First-principles data

r2SCAN gives a vacancy of S next to a vacancy of S in zinc-blende ZnS (F-43m) (charge +2) (remark: such values missed their lab check, which had only other elements) an initial-state shift in S 2p core-electron binding energy (ΔCEBE) from its perfect-crystal value, for a single atom 3.7 Å from the defect center of 0.87 eV, an initial-state shift in S 2p core-electron binding energy (ΔCEBE) from its perfect-crystal value, for a single atom 3.8 Å from the defect center of 1.08 eV, an initial-state shift in Zn 2p core-electron binding energy (ΔCEBE) from its perfect-crystal value, for a single atom 3.9 Å from the defect center of 1.28 eV, an initial-state shift in Zn 2p core-electron binding energy (ΔCEBE) from its perfect-crystal value, for a single atom 4.0 Å from the defect center of 1.39 eV, a mean initial-state Zn 2p binding energy shift of 2 atoms at 4.2 Å from the defect centre, relative to the pristine crystal of 0.51 eV and an initial-state shift in Zn 2p core-electron binding energy (ΔCEBE) from its perfect-crystal value, for a single atom 4.3 Å from the defect center of 0.62 eV.